With r2SCAN, we obtain for a Sb dopant on a Se site (SbSe) in Ag$_{2}$SeO$_{3}$ in P2$_{1}$/c (on 1 of 8 sublattice sites) a total spin moment per cell of 1 μ_B and a maximum spin magnetic moment on a single atom of 0.343 μ_B.
Calculations on a P dopant on a S site (PS) (next to 4 Cd) in Cd$_{4}$BeS$_{5}$ in I-4 (on 1 of 15 sublattice sites) with mBJ yield a total spin moment per cell of 1 μ_B and a maximum spin magnetic moment on a single atom of 0.301 μ_B.
With r2SCAN+rVV10, we obtain for a Cr dopant on a Ge site (CrGe) in Ge$_{2}$As$_{2}$Te$_{5}$ in P-3m1 (on 1 of 8 sublattice sites) a total spin moment per cell of 4 μ_B and a maximum spin magnetic moment on a single atom of 3.705 μ_B.
With LDA, we obtain for a Pb dopant on an Al site (PbAl) (site 3 of 3) in Al$_{3}$Ga$_{4}$P$_{4}$As$_{3}$ in R3m (on 1 of 9 sublattice sites) (remark: doubtful) a total spin moment per cell of 0.000 μ_B and a maximum spin magnetic moment on a single atom of 0.000 μ_B.
With r2SCAN+rVV10, we obtain for F substituting for O (2-fold site) in MnHfAs2O8 in I-4m2 (1 in 24) (remark: not the ground state) a total spin moment per cell of 16 μ_B and a maximum spin magnetic moment on a single atom of 4.429 μ_B.
With r2SCAN, we obtain for a neutral Y vacancy (VY) (site 2 of 2) in HfY$_{2}$MgO$_{6}$ in R3 (cell size N$_{atoms}$ = 40) a total spin moment per cell of 3 μ_B and a maximum spin magnetic moment on a single atom of 0.668 μ_B.
Calculations on a Nb dopant on an In site (NbIn) in InN in F-43m (on 1 of 16 sublattice sites) with r2SCAN (remark: doubtful: the moment doesn't fit the electron count, so bands are partly filled on this k-mesh) yield a total spin moment per cell of 0.562 μ_B and a maximum spin magnetic moment on a single atom of 0.043 μ_B.
Calculations on a Sn dopant on an In site (SnIn) (next to 3 P and 1 Sb) in GaIn$_{3}$P$_{2}$Sb$_{2}$ in P3m1 (dopant: Sn, 16.7%) with BLYP (remark: doubtful) yield a total spin moment per cell of 0.000 μ_B and a maximum spin magnetic moment on a single atom of 0.000 μ_B.
Calculations on a Zr dopant on a Ca site (ZrCa) in WCaO$_{4}$ in C2/c (on 1 of 4 sublattice sites) with r2SCAN+D3(BJ) (remark: doubtful: the moment doesn't fit the electron count, so bands are partly filled on this k-mesh) yield a total spin moment per cell of 1.261 μ_B and a maximum spin magnetic moment on a single atom of 0.471 μ_B.
With r2SCAN, we obtain for a Sb dopant on a Te site (SbTe) (site 1 of 2) in Cd$_{6}$SSe$_{3}$Te$_{2}$ in Pm (on 1 of 8 sublattice sites) (remark: doubtful) a total spin moment per cell of 0.998 μ_B and a maximum spin magnetic moment on a single atom of 0.214 μ_B.
With PBEsol, we obtain for Ru substituting for Mg in antifluorite Mg2Ge in Fm-3m (1 in 32) (remark: doubtful: the cell isn't fully relaxed) a total spin moment per cell of 2.311 μ_B and a maximum spin magnetic moment on a single atom of 0.970 μ_B.
Calculations on Ca substituting for Gd in GdCu4In in F-43m (1 in 4) with HSE06 (remark: doubtful) yield a total spin moment per cell of 21.25 μ_B and a maximum spin magnetic moment on a single atom of 6.909 μ_B.
With rVV10, we obtain for a neutral In antisite on the Se site (InSe) (site 3 of 4) in Ga$_{3}$InTe$_{2}$Se$_{2}$ in P3m1 (cell size N$_{atoms}$ = 48) (remark: doubtful: the moment doesn't fit the electron count, so bands are partly filled on this k-mesh) a total spin moment per cell of 0.750 μ_B and a maximum spin magnetic moment on a single atom of 0.090 μ_B.
Calculations on a N dopant on an O site (NO) (site 3 of 4) in Ti$_{2}$ScYO$_{7}$ in C2 (dopant: N, 4.76%) with r2SCAN yield a total spin moment per cell of 1 μ_B and a maximum spin magnetic moment on a single atom of 0.566 μ_B.
Calculations on a Sc dopant on a Hf site (ScHf) in ZrHfO$_{4}$ in I4$_{1}$md (on 1 of 4 sublattice sites) with SCAN+rVV10 yield a total spin moment per cell of 1 μ_B.
With PBEsol, we obtain for a H dopant on an O site (HO) (site 1 of 3) in K$_{2}$S$_{2}$O$_{5}$ in P2$_{1}$/m (on 1 of 20 sublattice sites) a total spin moment per cell of 1 μ_B and a maximum spin magnetic moment on a single atom of 0.158 μ_B.
With PBEsol, we obtain for a La dopant on a Sr site (LaSr) in MgSrCs$_{2}$Br$_{6}$ in Fm-3m (dopant: La, 14.3%) (remark: doubtful: the moment doesn't fit the electron count, so bands are partly filled on this k-mesh) a total spin moment per cell of 0.750 μ_B and a maximum spin magnetic moment on a single atom of 0.354 μ_B.
With rVV10, we obtain for a Be dopant on a Ni site (BeNi) in O1-NiO$_{2}$ in P-3m1 (on 1 of 9 sublattice sites) a total spin moment per cell of 2 μ_B and a maximum spin magnetic moment on a single atom of 0.215 μ_B.
With PBEsol, we obtain for a Ru dopant on a Pb site (RuPb) in litharge (PbO) (on 1 of 16 sublattice sites) (remark: doubtful: the moment doesn't fit the electron count, so bands are partly filled on this k-mesh) a total spin moment per cell of 2.148 μ_B and a maximum spin magnetic moment on a single atom of 1.854 μ_B.
With MS-PBEl, we obtain for a neutral Ac vacancy (VAc) in Ac$_{2}$MgO$_{4}$ in I4/mmm (cell size N$_{atoms}$ = 35) a total spin moment per cell of 3 μ_B and a maximum spin magnetic moment on a single atom of 0.279 μ_B.
With r2SCAN, we obtain for neutral interstitial Pm (Pm$_{i}$) in A-type Pm$_{2}$O$_{3}$ (cell size N$_{atoms}$ = 30) (remark: doubtful; 4f moments left out) a total spin moment per cell of 0.627 μ_B and a maximum spin magnetic moment on a single atom of 0.228 μ_B.
Calculations on a Hf dopant on a Nb site (HfNb) in NbTaK$_{2}$O$_{6}$ in I4mm (on 1 of 4 sublattice sites) with r2SCAN (remark: doubtful: the moment doesn't fit the electron count, so bands are partly filled on this k-mesh) yield a total spin moment per cell of 0.756 μ_B and a maximum spin magnetic moment on a single atom of 0.047 μ_B.
With r2SCAN, we obtain for a neutral In vacancy (VIn) (next to 1 As and 3 Sb) in AlInAsSb in R3m (cell size N$_{atoms}$ = 32) (remark: doubtful) a total spin moment per cell of 0.261 μ_B and a maximum spin magnetic moment on a single atom of 0.038 μ_B.
Calculations on a Ti dopant on an Ag site (TiAg) in delafossite GaAgO$_{2}$ in R-3m (on 1 of 7 sublattice sites) with r2SCAN (remark: doubtful: the moment doesn't fit the electron count, so bands are partly filled on this k-mesh) yield a total spin moment per cell of 2.554 μ_B and a maximum spin magnetic moment on a single atom of 1.469 μ_B.
With PBEsol, we obtain for an O dopant on a F site (OF) in CuSrF$_{4}$ in I4/mcm (on 1 of 16 sublattice sites) a total spin moment per cell of 3 μ_B and a maximum spin magnetic moment on a single atom of 0.818 μ_B.
With HSE06, we obtain for an Au dopant on a Fe site (AuFe) in Rh$_{2}$FeSe$_{4}$ in P-1 (on 1 of 4 sublattice sites) (remark: doubtful: the moment doesn't fit the electron count, so bands are partly filled on this k-mesh) a total spin moment per cell of 3.999 μ_B and a maximum spin magnetic moment on a single atom of 3.460 μ_B.
Calculations on a neutral Fe antisite on the Cu site (FeCu) in CuPt$_{6}$Fe in Fm-3m (cell size N$_{atoms}$ = 32) with r2SCAN+rVV10 (remark: not the ground state; doubtful) yield a total spin moment per cell of 22.43 μ_B.
Calculations on an O dopant on a F site (OF) (site 4 of 6) in Bi$_{2}$MgF$_{12}$ in P-1 (on 1 of 24 sublattice sites) with r2SCAN+D3(BJ)-ATM yield a total spin moment per cell of 1 μ_B and a maximum spin magnetic moment on a single atom of 0.910 μ_B.
With PBEsol, we obtain for a Zr dopant on a Hg site (ZrHg) in zinc-blende HgTe (on 1 of 16 sublattice sites) (remark: doubtful: the moment doesn't fit the electron count, so bands are partly filled on this k-mesh) a total spin moment per cell of 1 μ_B and a maximum spin magnetic moment on a single atom of 0.487 μ_B.
Calculations on a Ni dopant on a Ta site (NiTa) in ferroelectric TaLiO$_{3}$ (on 1 of 8 sublattice sites) with r2SCAN yield a total spin moment per cell of 1 μ_B and a maximum spin magnetic moment on a single atom of 0.190 μ_B.
With BEEF-vdW, we obtain for a Lu dopant on an Y site (LuY) in ZnCo$_{3}$Y$_{2}$Ge$_{4}$ in C222 (on 1 of 6 sublattice sites) (remark: doubtful) a total spin moment per cell of 2.359 μ_B.
With r2SCAN, we obtain for a neutral Cu vacancy in FeAg2CuO4 in P2/m (32-atom cell) a total spin moment per cell of 6.983 μ_B and a maximum spin magnetic moment on a single atom of 1.836 μ_B.